First-principles data

With PET-OMAD-S (machine-learned potential), we obtain for CaPbMo2O8 (calcium lead molybdenum oxide) (I-4, tetragonal) a Voigt–Reuss–Hill shear modulus of 30.47 GPa, an isotropic Young's modulus in the Voigt–Reuss–Hill (VRH) scheme of 80.27 GPa, a max. Γ phonon freq. (computed cell) of 857.4 cm-1, an E_mix (ref. CaMoO4 and PbMoO4, both I41/a) of 8.823 meV/atom, a VRH Poisson's ratio of 0.317 and a polycrystalline longitudinal sound velocity of 4.464 km/s. Calculations on BaRu2O6 (barium ruthenium oxide) (P-31m, trigonal) with SevenNet-l3i5 (machine-learned potential) yield a Voigt–Reuss–Hill shear modulus of 29.73 GPa, an isotropic Young's modulus in the Voigt–Reuss–Hill (VRH) scheme of 79.66 GPa, a C11 of 176.6 GPa, a C12 of 102.0 GPa, a C13 of 52.29 GPa and a C33 of 77.44 GPa. Calculations on RbSrAs (P4/nmm) with PET-OMat-S (machine-learned potential) yield a Voigt–Reuss–Hill shear modulus of 7.43 GPa, an isotropic Young's modulus in the Voigt–Reuss–Hill (VRH) scheme of 19.46 GPa, a C11 of 33.41 GPa, a C12 of 4.31 GPa, a C13 of 11.61 GPa and a C33 of 31.60 GPa. Calculations on Hg2S5SeZn4 (R3m, rhombohedral) with PET-OMat-S (machine-learned potential) yield a Voigt–Reuss–Hill shear modulus of 24.82 GPa, an isotropic Young's modulus in the Voigt–Reuss–Hill (VRH) scheme of 65.25 GPa, a C11 of 89.48 GPa, a C12 of 43.30 GPa, a C13 of 37.25 GPa and a C33 of 115.1 GPa. Calculations on BaMnO6SrTe (F-43m, cubic) with HSE12s (remark: not the ground state) yield a Voigt–Reuss–Hill shear modulus of 73.03 GPa, an isotropic Young's modulus in the Voigt–Reuss–Hill (VRH) scheme of 186.0 GPa, a max. Γ phonon freq. (computed cell) of 780.4 cm-1, a largest single-site spin moment (m_max) of 4.460 μ_B, a VRH Poisson's ratio of 0.273 and a polycrystalline longitudinal sound velocity of 6.099 km/s. Calculations on CaYCu2Ga4 (Amm2) with PET-OMat-S (machine-learned potential) yield a Voigt–Reuss–Hill shear modulus of 34.84 GPa, an isotropic Young's modulus in the Voigt–Reuss–Hill (VRH) scheme of 89.13 GPa, a VRH Poisson's ratio of 0.279, a polycrystalline longitudinal sound velocity of 4.323 km/s, a transverse sound velocity v_t of the polycrystalline aggregate of 2.394 km/s and a Debye characteristic temperature from elastic data of 301.5 K. Calculations on the Mg-Zr-Ru-Cu compound MgZrRuCu (P4mm, tetragonal) with PET-OMat-S (machine-learned potential) yield a Voigt–Reuss–Hill shear modulus of 46.09 GPa, an isotropic Young's modulus in the Voigt–Reuss–Hill (VRH) scheme of 120.3 GPa, a C11 of 169.2 GPa, a C12 of 81.17 GPa, a C13 of 77.52 GPa and a C33 of 126.4 GPa. Calculations on MgHf2Zr (P4mm) with PET-MAD-S 1.6 (machine-learned potential) yield a Voigt–Reuss–Hill shear modulus of 21.52 GPa, an isotropic Young's modulus in the Voigt–Reuss–Hill (VRH) scheme of 57.99 GPa, a C11 of 115.7 GPa, a C12 of 15.05 GPa, a C13 of 56.58 GPa and a C33 of 83.56 GPa.